First-principles data

Formula & Symmetry & Functional & Result \\
\hline
Ce3AlVS7 & P63 & r²SCAN & average Bader charge of Ce 1.91 e; average Bader charge of Al 2.35 e; average Bader charge of V 1.29 e; average Bader charge of S -1.34 e \\
In$_{3}$O$_{3}$N & Ima2, orthorhombic & r²SCAN & average Bader charge of In 1.82 e; average Bader charge of O -1.31 e; average Bader charge of N -1.55 e \\
Ca$_{2}$Pd$_{4}$Sn$_{3}$Bi & P$\bar{4}$m2, tetragonal & r²SCAN & average Bader charge of Ca 1.47 e; average Bader charge of Pd -0.86 e; average Bader charge of Sn 0.17 e; average Bader charge of Bi 0.01 e \\
Pd$_{8}$CuGe$_{2}$ & Immm, orthorhombic & r²SCAN & average Bader charge of Pd -0.16 e; average Bader charge of Cu 0.27 e; average Bader charge of Ge 0.53 e \\
YAl11 & I41/amd & r²SCAN & average Bader charge of Y 1.64 e; average Bader charge of Al -0.15 e \\
La$_{8}$Co$_{2}$C & C2/m, monoclinic & r²SCAN & average Bader charge of La 0.64 e; average Bader charge of Co -1.59 e; average Bader charge of C -1.98 e \\
Li2CaCeS4 & P2/m & r²SCAN & average Bader charge of Li 0.91 e; average Bader charge of Ca 1.50 e; average Bader charge of Ce 1.96 e; average Bader charge of S -1.32 e \\
InSb$_{3}$ & Cmcm, orthorhombic & r2SCAN+rVV10 & average Bader charge of In 0.49 e; average Bader charge of Sb -0.16 e \\
C24H30N6O6S2 & P-1 & r2SCAN+rVV10 & average Bader charge of C 0.11 e; average Bader charge of H 0.23 e; average Bader charge of O -1.41 e; average Bader charge of N -1.33 e; average Bader charge of S 3.38 e \\
NaYb(BH4)4 & C2/c & r²SCAN & average Bader charge of Na 0.91 e; average Bader charge of Yb 2.00 e; average Bader charge of B 1.76 e; average Bader charge of H -0.62 e \\
Pd$_{3}$Zn$_{2}$Al$_{2}$ & R$\bar{3}$m, rhombohedral & r²SCAN & average Bader charge of Pd -1.46 e; average Bader charge of Zn 0.34 e; average Bader charge of Al 1.84 e \\
Mo$_{2}$OF$_{8}$ & C2/m, monoclinic & r2SCAN+U+rVV10 & average Bader charge of Mo 2.89 e; average Bader charge of O -0.93 e; average Bader charge of F -0.61 e \\
CsNaAsCl6 & P312 & r2SCAN+rVV10 & average Bader charge of Cs 0.90 e; average Bader charge of Na 0.88 e; average Bader charge of As 1.56 e; average Bader charge of Cl -0.56 e \\
Mg$_{3}$Pt$_{2}$Ag & P4/mmm, tetragonal & r²SCAN & average Bader charge of Mg 1.60 e; average Bader charge of Pt -1.83 e; average Bader charge of Ag -1.16 e \\
Ni$_{8}$Bi$_{8}$SI & P4, tetragonal & r²SCAN & average Bader charge of Ni -0.09 e; average Bader charge of Bi 0.26 e; average Bader charge of S -0.73 e; average Bader charge of I -0.63 e \\
AgGaSn & Imm2, orthorhombic & r²SCAN & average Bader charge of Ag -0.23 e; average Bader charge of Ga 0.07 e; average Bader charge of Sn 0.16 e \\
Y$_{3}$RhIr$_{2}$Zn$_{2}$Sn & Amm2, orthorhombic & r²SCAN & average Bader charge of Y 1.70 e; average Bader charge of Rh -1.28 e; average Bader charge of Ir -1.90 e; average Bader charge of Zn -0.06 e; average Bader charge of Sn 0.08 e \\
Ba$_{2}$MgSbAs & Cmc2$_{1}$, orthorhombic & r2SCAN+rVV10 & average Bader charge of Ba 1.29 e; average Bader charge of Mg 1.51 e; average Bader charge of Sb -2.06 e; average Bader charge of As -2.02 e \\
Ca$_{3}$Ag$_{8}$Al & R3m, rhombohedral & r²SCAN & average Bader charge of Ca 1.37 e; average Bader charge of Ag -0.51 e; average Bader charge of Al -0.02 e \\
Ti$_{5}$WMn$_{6}$ & Cmmm, orthorhombic & r²SCAN & average Bader charge of Ti 1.18 e; average Bader charge of W -0.38 e; average Bader charge of Mn -0.92 e \\
Ba$_{2}$FeS$_{3}$ & Pnma, orthorhombic & r2SCAN+rVV10 & average Bader charge of Ba 1.46 e; average Bader charge of Fe 0.97 e; average Bader charge of S -1.30 e \\
Ti$_{4}$RhIn$_{3}$ & P4/mmm, tetragonal & r²SCAN & average Bader charge of Ti 1.01 e; average Bader charge of Rh -1.55 e; average Bader charge of In -0.84 e \\
YHf$_{3}$Zr$_{2}$N$_{6}$ & C2/m, monoclinic & r²SCAN & average Bader charge of Y 1.82 e; average Bader charge of Hf 2.16 e; average Bader charge of Zr 1.80 e; average Bader charge of N -1.99 e \\
LaNi$_{4}$Ge$_{2}$ & I4/mcm, tetragonal & r²SCAN & average Bader charge of La 1.38 e; average Bader charge of Ni -0.25 e; average Bader charge of Ge -0.19 e \\
YbC$_{6}$ & P6$_{3}$/mmc, hexagonal & r²SCAN & average Bader charge of Yb 1.38 e; average Bader charge of C -0.23 e \\
Ti$_{2}$WPd & P4/mmm, tetragonal & r²SCAN & average Bader charge of Ti 1.29 e; average Bader charge of W -1.13 e; average Bader charge of Pd -1.45 e \\
Y$_{5}$MgSe$_{6}$ & C2/m, monoclinic & r²SCAN & average Bader charge of Y 1.68 e; average Bader charge of Mg 1.68 e; average Bader charge of Se -1.68 e \\
ScTi$_{5}$N$_{4}$ & C2/m, monoclinic & r²SCAN & average Bader charge of Sc 1.72 e; average Bader charge of Ti 1.19 e; average Bader charge of N -1.92 e \\
RhCu$_{2}$Zn$_{4}$ & Cmmm, orthorhombic & r²SCAN & average Bader charge of Rh -0.74 e; average Bader charge of Cu -0.15 e; average Bader charge of Zn 0.26 e \\
C2H9ClFeN3O3S & P-1 & r2SCAN+rVV10 & average Bader charge of Cl -0.75 e \\
Ti$_{3}$C$_{2}$O & C2/m, monoclinic & r²SCAN & average Bader charge of Ti 1.78 e; average Bader charge of C -1.95 e; average Bader charge of O -1.44 e \\
MoCr$_{3}$ & Fm$\bar{3}$m, cubic & r²SCAN & average Bader charge of Mo -0.46 e; average Bader charge of Cr 0.15 e \\